Calculated properties

Crystal & Symmetry & System & Theory & Ionization potential (IP) [eV] \\
\hline
Zn5SeTe4 & Cm & (010) surface, 4.2 Å film & BEEF-vdW & 5.7 \\